Task: estimate the r²SCAN+rVV10 result for tetragonal SnO2 (110)/SiC (110) [F-43m].
Answer: work of separation per unit area 1.81 J/m², minimum distance across the interface d_min 1.68 angstrom and potential step due to the interface dipole 0.891 eV

Task: estimate the r²SCAN+rVV10 result for zircon-type ZrSiO4 (100)/TiO2 (110) [P4_2/mnm].
Answer: work of separation per unit area 0.694 J/m², minimum distance across the interface d_min 2.10 angstrom and potential step due to the interface dipole -0.564 eV

Q: What does r²SCAN+rVV10 give for bcc Cs (110)/hexagonal Ru (10-11)?
A: The work of separation per unit area is 1.16 J/m², the minimum distance across the interface d_min is 3.24 angstrom and the contact potential difference Φ(Cs) − Φ(Ru) is -2.87 eV.

Task: estimate the r²SCAN+rVV10 result for Cmc21 Ca3Ti2O7(100) on Pm-3m SrTiO3(100).
Answer: work of separation per unit area 2.88 J/m², minimum distance across the interface d_min 1.92 angstrom and potential step due to the interface dipole -2.13 eV